Calculated properties

At the transition-state theory on ωB97M-V//r2SCAN+rVV10 level, HfI4 adsorbed on a full inhibitor layer of (dimethylamino)trimethylsilane (bound by SiMe3(NMe2) + H* → SiC3H9* + C2H7N; 2.5 per nm²) on amorphous HfO₂ with 6.7×10¹⁴ OH/cm² (1.19 nm² cell, gas at 10 Pa) (remark: not checked against measurements; one patch of a glass that a learned potential made; with estimated vibrations) shows a log10 of the equilibrium fractional coverage of the molecular (non-dissociated) precursor state at 250 °C, ignoring its reactions of -0.4.